DFT results

Compound  Space group  System  Functional  Remark  Result
La4PSbAs2  Cmmm, no. 65  -  GGA-PBEsol  -  mean density of states in a window of roughly ±0.2 eV centred on EF 0.130 states/eV per atom
Al2Y6O  Fm-3m, no. 225  -  GGA-PBEsol  -  formation energy from the elements -0.9 eV atom⁻¹
NbMnPt4Al2  P4/mmm  -  HSE  not the ground state  computed E_gap 0.0 eV
Ga2AsPO6  R3m, no. 160  -  HSE  -  formation energy from the elements -1.6 eV atom⁻¹
Mg3Hg4Se2Te5  R3m  -  SevenNet-0 (machine-learned potential)  -  lowest q = 0 optical phonon frequency ν_opt (minus sign if imaginary) 13.66 cm⁻¹
MoCoSi  P4/nmm  -  revTPSS  -  mean density of states in a window of roughly ±0.2 eV centred on EF 0.586 states/eV per atom
FeMn4In5  P4/mmm  -  SevenNet-l3i5 (machine-learned potential)  doubtful: it relaxed to a cell whose proportions differ from the given one's by over 8%; without LO-TO splitting  highest phonon wavenumber at q = 0 (without LO–TO splitting) 198 cm⁻¹
Ni4PdCo3  C2/m, no. 12  -  MGGAC  doubtful: the run may have ended in a false, metastable or unconverged electronic or spin state  mean density of states in a window of roughly ±0.2 eV centred on EF 0.782 states/eV per atom; DOS spin polarization near EF -67.73 %; maximum atom-resolved spin moment 2.024 μ_B
tetragonal CdCu2GeSe4  -  uniaxially strained by +2.4% along [110]  MACE-MPA-0 (machine-learned potential)  -  elastic strain energy 2.509 meV/atom; uniaxial stress σ (positive in tension) 1.392 GPa
FeHf3  P4/mmm, no. 123  -  LAK  -  net magnetic moment μ 0.1 Bohr magnetons per atom
Ga4RhLa2Ge2  I4/mmm, no. 139  -  HSE  -  computed E_gap 0.0 eV
GeSiO4  Fdd2, no. 43  -  vdW-DF-cx  doubtful  hole effective mass mh* harmonically averaged over directions 3.089 m0